Calculated properties

Ga9Rh2 [Pc, No. 7], r2SCAN structure, axes b < a < c / LAK / ⟨vF⟩ 5.61 ×10⁵ m/s
Mo [Im-3m, No. 229], in compression along [111], other stresses relaxed / DFT-r2SCAN / minimum phonon frequency over q-points commensurate with a small supercell at a compressive strain of 8% (excluding acoustic modes at Γ, imaginary given as negative) 1.98 THz / minimum phonon frequency over q-points commensurate with a small supercell at a compressive strain of 10% (excluding acoustic modes at Γ, imaginary given as negative) 1.02 THz
vasilite (Pd16S7), r2SCAN structure / LAK + Boltzmann transport with a constant mean free path (remark: not checked against measurements) / three-axis average of the transverse orbital MR at a field-mean free path product of 100 T nm 2.7 % / three-axis average of the transverse orbital MR at a field-mean free path product of 1000 T nm 66 % / three-axis-averaged longitudinal orbital magnetoresistance at Bλ = 100 T·nm 1.7 % / three-axis-averaged longitudinal orbital magnetoresistance at Bλ = 1000 T·nm 29 %
the second transition state in the aqueous cleavage of the Si-Si bond of SiH2(OH)-SiH(SiH3)2 (a cluster model of silicon) by water, 3 further explicit waters, in pure water, direct path with no adduct; at this point: H transfer / ωB97M-V/SMD//B3LYP-D4 / IAO partial charge of the central Si 1.38 e / leaving Si atom charge (IAO) -0.29 e
gaseous Ir(CO)3 / PBE0-D3(BJ) / dipole moment μ 0.43 D / ε_HOMO -6.28 eV / calculated HOMO/LUMO gap, ΔEH-L 2.72 eV / zero-point vibrational correction 63.7 kJ mol⁻¹ / standard molar entropy S°_m(298 K) 375 J/(mol K) / ω of the strongest IR band (harmonic) 2099 cm-1
polar orthorhombic (Pca21) ZrO2 with Y on 6.25% of the cation sites and compensating vacancies on 1.56% of the O sites, (111) film at +2% biaxial strain, one quasi-random Zr30Y2O63 cell / DFT-r2SCAN (remark: not checked against measurements) / average low-frequency dielectric constant at constant strain 30.4 / static dielectric constant perpendicular to the film plane at constant strain 29.3 / mean electronic dielectric constant 4.93 / long-axis (a) static dielectric constant, strain-clamped 22.6 / static dielectric tensor component ε22 at constant strain 31.7 / clamped static relative permittivity along the polar axis c 36.9
Hg4Pt [Im-3m, No. 229], r2SCAN structure / DFT-r2SCAN / ⟨vF⟩ 7.39 ×10⁵ m/s
gas-phase reaction between WO2Cl2 and CH4 yielding the addition product W(CH3O)(OH)Cl2 / PBE0-D3(BJ)//ωB97X-D3(BJ) (remark: not checked against measurements; strong spin-orbit coupling is left out) / activation enthalpy ΔH‡ at 298 K for the singlet pathway from isolated reactants 366.6 kJ mol⁻¹
gas-phase reaction MoCl4(thf)2 → MoCl4(thf) + THF, thf: tetrahydrofuran / ωB97M-V//PBE0-D3(BJ) (remark: this method missed its lab check) / DH_298 (bond dissociation enthalpy) 75.4 kJ mol⁻¹ / reaction free energy at 298 K and 1 bar 13 kJ mol⁻¹ / reaction free energy at 500 K and 1 bar -29 kJ mol⁻¹ / reaction free energy at 700 K and 1 bar -70 kJ mol⁻¹
the reaction C6H6* → CHCHCHCHCHCH* on W(110) / harmonic transition-state theory on RPBE//rev-vdW-DF2 / log10 of the forward rate constant in s⁻¹ at 200 °C 2.7 / log10 of the forward rate constant in s⁻¹ at 300 °C 4.4 / log10 of the forward rate constant in s⁻¹ at 400 °C 5.7 / common logarithm of the rate constant of the back reaction in s⁻¹ at 300 °C 0.6 / log10 of the probability of reaction per surface impingement from the gas at 300 °C -3.6
gaseous AlH2(NEtMe), name: (ethylmethylamido)dihydridoaluminium / r²SCAN-D4//ωB97X-D3(BJ) (remark: not checked against measurements) / adiabatic ionization energy (AIE) 7.77 eV
atomic Si adsorbed on Ni-terminated δ-Ni2Si(100) (axes b < a < c) / RPBE//rev-vdW-DF2 (remark: the same calculation in rev-vdW-DF2 missed its lab check; the surface itself rearranges) / formation energy ΔEf with respect to gaseous SiH4 and H2 -0.51 eV